Simulation summary

## (111) Os₃PtAl₄ surface in Pmmm, no. 47
r2SCAN results
surface energy per unit area: 2.53 J/m^2

## (021) Sc₃HfTa₂N₆ surface in Cmcm, no. 63
r2SCAN results
surface energy per unit area: 2.35 J/m^2

## (111) ZrOsBe₄ surface in F4̄3m, no. 216
r2SCAN results
surface energy per unit area: 2.35 J/m^2

## (011̄3) YCuTe₂ surface in P3m1, no. 156
r2SCAN+rVV10 results
surface energy per unit area: 0.48 J/m^2

## (0001) Zr₅Ga₂C₃ surface in R3̄m, no. 166
PBEsol results
surface energy per unit area: 1.92 J/m^2

## (001) HfW₂N surface in P4/nmm, no. 129
r2SCAN results
surface energy per unit area: 1.50 J/m^2

## Y4GeS3 in I4/mmm, (001) surface
r2SCAN+rVV10 results
surface energy per unit area: 0.93 J/m^2

## (101) Zn₂AlO₂N surface in Cc, no. 9
r2SCAN results
surface energy per unit area: 1.68 J/m^2

## Ag16Ga7AlB8S32 in I-4, (110) surface
r2SCAN results
surface energy per unit area: 0.38 J/m^2

## (110) CuGaSeS surface in I2₁2₁2₁, no. 24
r2SCAN results
surface energy per unit area: 0.47 J/m^2

## (111) LiRh₂Sb surface in Fm3̄m, no. 225
r2SCAN results
surface energy per unit area: 1.26 J/m^2

## (110) CsYW₂O₈ surface in C2/c, no. 15
r2SCAN results
surface energy per unit area: 0.65 J/m^2

## (010) SrLaAl₃O₇ surface in Cmm2, no. 35
r2SCAN results
surface energy per unit area: 1.63 J/m^2

## (001) TaMnPt₂ surface in P4/mmm, no. 123
r2SCAN results
surface energy per unit area: 2.03 J/m^2

## SrSi2B2O8 in P-1, (01-1) surface
r2SCAN+rVV10 results
surface energy per unit area: 1.02 J/m^2

## (100) ordered Cd₀.₈Zn₀.₂S surface in I4̄m2, no. 119
r2SCAN+rVV10 results
surface energy per unit area: 0.59 J/m^2

## (202̄1) TiIrZn surface in P6₃/mmc, no. 194
r2SCAN results
surface energy per unit area: 1.86 J/m^2

## (103) LaAl₄ surface in I4/mmm, no. 139
r2SCAN+rVV10 results
surface energy per unit area: 0.99 J/m^2

## Rb2GeS3 in C2/m, (001) surface
r2SCAN results
surface energy per unit area: 0.21 J/m^2

## (201̄) ZnZr₆N₃ surface in P2₁/m, no. 11
r2SCAN results
surface energy per unit area: 1.57 J/m^2

## Ba4SbCl5 in Pmn21, (010) surface
r2SCAN results
surface energy per unit area: 0.27 J/m^2

## (111̄) BiTeO₄ surface in Cc, no. 9
r2SCAN results
remark: may be polar
surface energy per unit area: 0.75 J/m^2

## (221) ordered Ga₀.₂₅Al₀.₇₅ surface in Pm3̄m, no. 221
r2SCAN results
surface energy per unit area: 0.85 J/m^2

## ZrN (zirconium(III) nitride) in P6₃/mmc, no. 194, (101̄2) surface plane
PBEsol results
surface energy per unit area: 2.20 J/m^2

## (001) Ti₈C₄O₃ surface in C2/m, no. 12
r2SCAN results
surface energy per unit area: 1.75 J/m^2

## CoTe in P63/mmc, (20-21) surface
r2SCAN+rVV10 results
surface energy per unit area: 0.79 J/m^2

## (110) BaMg₁₁Al surface in C2/m, no. 12
r2SCAN results
surface energy per unit area: 0.71 J/m^2

## (202̄3) GdPt₂Sn surface in P6₃/mmc, no. 194
r2SCAN results
surface energy per unit area: 1.30 J/m^2

## (001) alpha-manganese(II) molybdate surface in C2/m, no. 12
r2SCAN+U+rVV10 results
surface energy per unit area: 0.54 J/m^2

## (012) Sc₃MgPt₂ surface in Pmc2₁, no. 26
r2SCAN results
surface energy per unit area: 1.27 J/m^2

## (001) BaIrIn₂ surface in Cmcm, no. 63
r2SCAN results
surface energy per unit area: 0.81 J/m^2

## (112) Zn₅In₂Te₈ surface in I4̄m2, no. 119
r2SCAN+rVV10 results
surface energy per unit area: 0.41 J/m^2